[DFT (LDA)] OsP4 (osmium tetraphosphide) (space group C2221): theoretical minimum direct band gap = 1.054 eV; vs expt.: OsP4 (h, triclinic, P-1): band gap = 0.6 eV (powder, 450 to 500 K, thermal gap, twice the resistivity activation energy, resistivity vs temperature)
[hybrid DFT (HSE06)] FrRbAg2Te2 (space group P-3m1), at 1.5 GPa: theoretical minimum direct band gap = 1.337 eV